Calculated properties

Compound	Space group	System	Functional	Remark	Result	experiment
Ni2GeSi	P21	(100) surface, 9.2 Å film	GGA-PBEsol	-	DOS within ~0.2 eV of EF 0.374 states/eV per atom	-
Ga₃PAsSb	P3m1	-	PBEsol+D3	-	DOS within ~0.2 eV of EF 0.028 states/eV per atom	-
L11 PtPd(11-20)	R-3m	d_slab = 8.2 Å	GGA-PBEsol	-	DOS within ~0.2 eV of EF 1.938 states/eV per atom	-
ordered Zr₀.₅Ti₀.₅Si	Pmn2₁	-	GGA-PBE	-	DOS within ~0.2 eV of EF 0.285 states/eV per atom	-
NbMo	P2/m	-	r2SCAN meta-GGA	-	DOS within ~0.2 eV of EF 0.585 states/eV per atom	-
NaTl-type LiZn	Fd-3m	-	WC	-	DOS within ~0.2 eV of EF 0.317 states/eV per atom; average vF 9.894 10⁵ m/s	-
TaW₂(001)	Fmmm	d_slab = 13.5 Å	r2SCAN meta-GGA	-	DOS within ~0.2 eV of EF 0.576 states/eV per atom	-
TiMo₃N₂(010)	Imm2	d_slab = 4.2 Å	GGA-PBEsol	-	DOS within ~0.2 eV of EF 0.723 states/eV per atom	-
Ta₃B₂(100)	P4/mbm	d_slab = 9.3 Å	GGA-PBE	-	DOS within ~0.2 eV of EF 0.526 states/eV per atom	-
hexagonal niobium diboride	-	-	WC	-	DOS within ~0.2 eV of EF 0.330 states/eV per atom; average vF 8.327 10⁵ m/s	-
L12 AlFe3	Pm-3m	(111) surface, 6.2 Å film	GGA-PBEsol	-	DOS within ~0.2 eV of EF 1.188 states/eV per atom; largest atomic spin magnetic moment 2.174 Bohr magnetons	-
LuIn₃(111)	Pm-3m	d_slab = 5.2 Å	BLYP	doubtful	DOS within ~0.2 eV of EF 0.798 states/eV per atom	-
CoCuAl₂(110)	P4/mmm	d_slab = 6.1 Å	GGA-PBE	-	DOS within ~0.2 eV of EF 0.665 states/eV per atom	-
cobalt monoaluminide (CoAl)	-	(001)-oriented film, ~12 Å thick, indexed on the ordered crystal's axes	r2SCAN meta-GGA	-	DOS within ~0.2 eV of EF 0.520 states/eV per atom; spin polarization ratio near the Fermi energy -19.12 %; largest atomic spin magnetic moment 1.452 Bohr magnetons	-
osbornite (titanium(III) nitride)	-	(110)-oriented surface, d_slab = 9.0 Å	GGA-PBEsol	-	DOS within ~0.2 eV of EF 0.390 states/eV per atom	-
Al₂Cu(001)	P2/m	d_slab = 13.2 Å	r2SCAN meta-GGA	-	DOS within ~0.2 eV of EF 0.333 states/eV per atom	-
NiFe	R-3m	-	DFT-LDA	-	DOS within ~0.2 eV of EF 0.947 states/eV per atom; average vF 3.420 10⁵ m/s; spin polarization ratio near the Fermi energy -39.69 %; largest atomic spin magnetic moment 2.402 Bohr magnetons	Fe0.5Ni0.5 (alloy, Fm-3m): ordered moment 2.6 μB (for Fe, neutron diffraction and magnetometry)
rock-salt zirconium(IV) carbide	Fm-3m	-	DFT-LDA	-	DOS within ~0.2 eV of EF 0.153 states/eV per atom; average vF 5.608 10⁵ m/s	-
TiNbO4	Cmmm	-	vdW-DF-C09	-	DOS within ~0.2 eV of EF 0.547 states/eV per atom	-
Ta	Im-3m	(110) surface, 11.6 Å film	LDA (VWN)	-	DOS within ~0.2 eV of EF 1.393 states/eV per atom	-
palladium (Pd)	-	(10-10)-oriented film, approximately 9 Å thick, with Cu on the outermost Pd sites	DFT-LDA	-	DOS within ~0.2 eV of EF 0.793 states/eV per atom	-
WC-type tantalum(III) nitride(11-20)	-	d_slab = 8.8 Å	LDA (VWN)	-	DOS within ~0.2 eV of EF 0.516 states/eV per atom	-
ordered Ta₀.₅Nb₀.₅N(11-20)	P-6m2	d_slab = 7.4 Å	GGA-PBEsol	-	DOS within ~0.2 eV of EF 0.464 states/eV per atom	-
Mn₂PdNi	-	(110)-oriented film, ~8 Å thick, indexed on the ordered crystal's axes, outermost Mn replaced by V	GGA-PBEsol	-	DOS within ~0.2 eV of EF 1.222 states/eV per atom; spin polarization ratio near the Fermi energy 32.11 %; largest atomic spin magnetic moment 3.397 Bohr magnetons	-